First-principles data

amorphous Ru50Ta50, without spin, neighbours within 0.45 Å of the summed covalent radii / DFT-r2SCAN (remark: a learned potential made the glass) / mean Ru-Ru distance 2.87 angstrom / mean Ru–Ta bond distance 2.83 angstrom / mean Ta-Ta distance 3.15 angstrom